formula, space group, functional, result
D019 Ir3Mo, -, r2SCAN, bulk elastic modulus 366 GPa
FeCoTl2Te4, I-42m, HSE06, theoretical VBM–CBM gap 0.1 eV
AlZnSc, P4122, r2SCAN, calculated density 4.42 g/cc; E_coh per atom 3.50 eV/atom; Fermi-level density of states 0.80 per eV per atom
Au4RbTe2, P-3m1, r2SCAN+rVV10, average volume per atom 28 Å³ per atom
CuBrCl5, P-1, r2SCAN+rVV10, calculated density 2.68 g/cc; energy above the convex hull of competing phases 75 meV atom⁻¹; E_coh per atom 2.10 eV/atom
RbSbOF4, P-1, r2SCAN, theoretical minimum direct energy gap 4.55 eV
Fe2Y3Si3, Cmcm, r2SCAN, "maximum local magnetic moment 2.36 μB; magnetization 0.00 T; magnitude of the spin polarization at the Fermi level 0.0 %; lowest energy among non-FM spin configurations, referenced to FM -53 meV per magnetic atom"
BiK6H2Br, Fm-3m, r2SCAN+rVV10, magnetization M 0.0 μB/atom